Within GGA-PBEsol, a neutral missing Zn atom (VZn) (site 2 of 2) in MgCdZn4O6 (P3, trigonal) (supercell of 36 atoms) (remark: doubtful: the moment doesn't fit the electron count, so bands are partly filled on this k-mesh) is found to have a total magnetization of the cell of 1.877 μ_B and a maximum spin magnetic moment on a single atom of 0.260 μ_B.
Within GGA-PBEsol, Eu substituting for La in delafossite LaCuO2 (R-3m) (1 in 8) is found to have a total magnetization of the cell of 6 μ_B and a maximum spin magnetic moment on a single atom of 6.178 μ_B.
A neutral missing Bi atom (VBi) in KCu2BiCl6 (R-3, rhombohedral) (supercell of 40 atoms) was studied in GGA-PBEsol, where its total magnetization of the cell equals 3 μ_B and its maximum spin magnetic moment on a single atom equals 0.309 μ_B.
Within r²SCAN, Ba substituting for Lu (site 2 of 3) in La2YLu3O9 (P3m1) (1 in 9) is found to have a total magnetization of the cell of 1 μ_B and a maximum spin magnetic moment on a single atom of 0.173 μ_B.
Cd on the Li site (CdLi) in K5LiSb2 (R-3m, rhombohedral) (1 in every 4 substituted) was studied in BLYP (remark: doubtful), where its total magnetization of the cell equals 0.248 μ_B and its maximum spin magnetic moment on a single atom equals 0.013 μ_B.
A neutral missing Mg atom (VMg) (site 2 of 2) in Mg2IrInO6 (R3, rhombohedral) (supercell of 40 atoms) was studied in GGA-PBEsol (remark: not the ground state), where its total magnetization of the cell equals 9.907 μ_B and its maximum spin magnetic moment on a single atom equals 1.112 μ_B.
Within GGA-PBEsol, N on the O site (NO) (5-fold site) in NaLiCO3 (P-62m, hexagonal) (1 in every 18 substituted) is found to have a total magnetization of the cell of 1 μ_B and a maximum spin magnetic moment on a single atom of 0.388 μ_B.
Within GGA-PBEsol, Ni substituting for Pt (site 1 of 2) in CrPt3 (I4/mmm) (1 in 24) (remark: doubtful) is found to have a total magnetization of the cell of 0.238 μ_B.
Fe substituting for Sb (site 2 of 4) in Sb4Te3 (R-3m) (1 in 32) was studied in r2SCAN+rVV10 (remark: doubtful: the moment doesn't fit the electron count, so bands are partly filled on this k-mesh), where its total magnetization of the cell equals 3.954 μ_B and its maximum spin magnetic moment on a single atom equals 3.414 μ_B.
Cl substituting for S in BaAu2SnS4 (I222) (1 in 16) was studied in r²SCAN, where its total magnetization of the cell equals 1 μ_B and its maximum spin magnetic moment on a single atom equals 0.192 μ_B.
A neutral As-on-Co antisite in YHfCoAs2 (P63mc) (30-atom cell) was studied in GGA-PBEsol (remark: doubtful: the moment doesn't fit the electron count, so bands are partly filled on this k-mesh), where its total magnetization of the cell equals 0.778 μ_B and its maximum spin magnetic moment on a single atom equals 0.244 μ_B.
Within GGA-PBEsol, Se substituting for As in Sr3As2 (C2/m) (1 in 14) (remark: doubtful: the moment doesn't fit the electron count, so bands are partly filled on this k-mesh) is found to have a total magnetization of the cell of 0.750 μ_B and a maximum spin magnetic moment on a single atom of 0.012 μ_B.
Within GGA-PBEsol, Sb on the Hf site (SbHf) (next to 6 S) in a sheet of Hf2TiS5Se (16.7% Sb doping) (remark: doubtful) is found to have a total magnetization of the cell of 0.479 μ_B and a maximum spin magnetic moment on a single atom of 0.053 μ_B.
A neutral missing Al atom (VAl) (site 2 of 2) in GaAl3N4 (P-4m2, tetragonal) (supercell of 32 atoms) was studied in TM, where its total magnetization of the cell equals 0.999 μ_B and its maximum spin magnetic moment on a single atom equals 0.325 μ_B.
Ag on the Cu site (AgCu) in Mg5CuO6 (C2/m, monoclinic) (1 in every 4 substituted) was studied in HSE (remark: doubtful: a missing or small moment may come from starting with too little spin, or none), where its total magnetization of the cell equals 2 μ_B.
Within GGA-PBEsol, Se on the Br site (SeBr) in KIBr2 (R-3m, rhombohedral) (1 in every 14 substituted) is found to have a total magnetization of the cell of 1 μ_B and a maximum spin magnetic moment on a single atom of 0.376 μ_B.
In on the Ta site (InTa) in Ba2LaTaO6 (C2/m, monoclinic) (1 in every 4 substituted) was studied in r2SCAN+D3(BJ), where its total magnetization of the cell equals 2 μ_B and its maximum spin magnetic moment on a single atom equals 0.248 μ_B.
Within vdW-DF2, S on the P site (SP) in Rb2Mg3GeP4 (C222, orthorhombic) (1 in every 16 substituted) is found to have a total magnetization of the cell of 0.996 μ_B and a maximum spin magnetic moment on a single atom of 0.243 μ_B.
Within r2SCAN+rVV10, vanadium on the Sn site (next to 4 S and 2 Se) in Nb2Sn3S6Se4 (P1, triclinic) (1 in every 6 substituted) (remark: doubtful: the moment doesn't fit the electron count, so bands are partly filled on this k-mesh) is found to have a total magnetization of the cell of 2.568 μ_B and a maximum spin magnetic moment on a single atom of 1.873 μ_B.
A neutral missing Se atom (VSe) (next to 6 Sr) in Sr3Bi2Se6 (R-3m, rhombohedral) (supercell of 33 atoms) was studied in rVV10 (remark: doubtful), where its total magnetization of the cell equals 0.250 μ_B and its maximum spin magnetic moment on a single atom equals 0.010 μ_B.
Within DFT-LDA, P substituting for O in zircon-type LuVO4 (I41/amd) (12.5% P) is found to have a total magnetization of the cell of 1 μ_B and a maximum spin magnetic moment on a single atom of 0.299 μ_B.
S substituting for I (site 1 of 2) in CuFeBr2I2 (P1) (1 in 8) was studied in r2SCAN+rVV10, where its total magnetization of the cell equals 1 μ_B and its maximum spin magnetic moment on a single atom equals 3.745 μ_B.
As on the O site (AsO) (site 1 of 2) in hexagonal BaTiO3 (P6_3/mmc, hexagonal) (1 in every 18 substituted) was studied in GGA-PBEsol (remark: doubtful), where its total magnetization of the cell equals 0.271 μ_B and its maximum spin magnetic moment on a single atom equals 0.111 μ_B.
Within DFT-LDA, a neutral H interstitial defect (H_i) in NbVI6 (P-31m, trigonal) (supercell of 24 atoms) (remark: doubtful: the moment doesn't fit the electron count, so bands are partly filled on this k-mesh) is found to have a total magnetization of the cell of 7.641 μ_B and a maximum spin magnetic moment on a single atom of 2.123 μ_B.
O substituting for Cl (4-fold site) in KCdCl3 (Imma) (1 in 18) was studied in GGA-PBEsol, where its total magnetization of the cell equals 1 μ_B and its maximum spin magnetic moment on a single atom equals 0.795 μ_B.
Within r2SCAN+D3(BJ)-ATM, N on the O site (NO) (site 8 of 8) in HfTiSi2O8 (Pm, monoclinic) (1 in every 32 substituted) is found to have a total magnetization of the cell of 1 μ_B and a maximum spin magnetic moment on a single atom of 0.668 μ_B.
Within HSEsol, Mn on the Ag site (MnAg) in Ag3AsO4 (P-43n, cubic) (1 in every 12 substituted) is found to have a total magnetization of the cell of 5.004 μ_B and a maximum spin magnetic moment on a single atom of 4.312 μ_B.
Within r2SCAN+rVV10, neutral Mo on the Pt site (MoPt) (site 3 of 5) in MoFePt14 (P4/mmm, tetragonal) (supercell of 32 atoms) (remark: doubtful) is found to have a total magnetization of the cell of 10.39 μ_B.
Within GGA-PBEsol, Mo on the vanadium site (Mo_V) in Sr3V2O8 (R-3m, rhombohedral) (1 in every 4 substituted) is found to have a total magnetization of the cell of 1 μ_B.
Within r2SCAN+D4, Sr on the K site (SrK) (site 1 of 2) in RbK2BiI6 (R3, rhombohedral) (1 in every 8 substituted) is found to have a total magnetization of the cell of 1 μ_B and a maximum spin magnetic moment on a single atom of 0.171 μ_B.
Si on the Sn site (Si_Sn) in VPd9Sn2 (P4/mmm, tetragonal) (1 in every 4 substituted) was studied in GGA-PBEsol (remark: doubtful), where its total magnetization of the cell equals 1.592 μ_B.
Within DFT-LDA, Sb substituting for Zr (site 2 of 2) in Mg2Zr3O8 (C2/m) (1 in 6) (remark: doubtful) is found to have a total magnetization of the cell of 0.478 μ_B and a maximum spin magnetic moment on a single atom of 0.216 μ_B.